First-principles data

Q: What does DFT-r2SCAN give for Cu3La2Sn6 [Cmcm, no. 63]?
A: The ΔH_f is -0.45 eV/atom.

Q: What does DFT-r2SCAN give for Ca2Al3 [Fdd2]?
A: The ΔH_f is -0.28 eV/atom.

Task: estimate the r2SCAN+rVV10 result for Ca6P2NBr3 [C2/m].
Answer: ΔH_f -1.74 eV/atom

Task: estimate the DFT-r2SCAN result for Hf2Ni2Sn [P4/mbm, no. 127].
Answer: ΔH_f -0.57 eV/atom

Task: estimate the r2SCAN+rVV10 result for C4H4Br2O4 [P21/c, no. 14].
Answer: ΔH_f -0.65 eV/atom

Task: estimate the DFT-r2SCAN result for Ga7IrSr2 [P-4m2, no. 115].
Answer: ΔH_f -0.47 eV/atom

Q: What does r2SCAN+U give for Mg3O14Si4V2 [C2/c, no. 15]?
A: The ΔH_f is -2.92 eV/atom.

Task: estimate the DFT-r2SCAN result for AgBa2GeSi2 [Fmmm, no. 69].
Answer: ΔH_f -0.55 eV/atom

Q: What does r2SCAN+rVV10 give for C16H8Cl2CuN2O4 [P21, no. 4]?
A: The ΔH_f is -0.19 eV/atom.

Task: estimate the DFT-r2SCAN result for AlAu4Ba [C2/m, no. 12].
Answer: ΔH_f -0.55 eV/atom

Q: What does DFT-r2SCAN give for O12P3TaTi [R3c, no. 161]?
A: The ΔH_f is -2.76 eV/atom.

Task: estimate the DFT-r2SCAN result for Ca4Nb2O9 [P1, no. 1].
Answer: ΔH_f -3.22 eV/atom

Task: estimate the DFT-r2SCAN result for Al9CaCr2 [P6/mmm, no. 191].
Answer: ΔH_f -0.09 eV/atom

Task: estimate the r2SCAN+rVV10 result for AgCs5O2Po [P4/mmm, no. 123].
Answer: ΔH_f -1.11 eV/atom

Q: What does r2SCAN+rVV10 give for Cs2I6NaSm [Fm-3m, no. 225]?
A: The ΔH_f is -1.68 eV/atom.

Task: estimate the DFT-r2SCAN result for Au6BaGe3 [R3, no. 146].
Answer: ΔH_f -0.19 eV/atom

Task: estimate the DFT-r2SCAN result for lithium gadolinium tetraphosphate [C2/c, no. 15].
Answer: ΔH_f -2.66 eV/atom

Task: estimate the DFT-r2SCAN result for CoKS3Ti [P21/m, no. 11].
Answer: ΔH_f -1.29 eV/atom

Task: estimate the DFT-r2SCAN result for Ag4Sc5Zr [P4/mmm, no. 123].
Answer: ΔH_f -0.20 eV/atom

Task: estimate the DFT-r2SCAN result for GaPd3Sn [P21/m, no. 11].
Answer: ΔH_f -0.51 eV/atom

Q: What does DFT-r2SCAN give for Mg2Au8Ga [Immm]?
A: The ΔH_f is -0.31 eV/atom.

Q: What does DFT-r2SCAN give for AsAu2Ba2Sn [P-6m2, no. 187]?
A: The ΔH_f is -0.92 eV/atom.

Q: What does DFT-r2SCAN give for FLaO3Se [P21/c, no. 14]?
A: The ΔH_f is -2.59 eV/atom.

Task: estimate the r2SCAN+U+rVV10 result for CoSeO3·H2O [P21/c, no. 14].
Answer: ΔH_f -1.09 eV/atom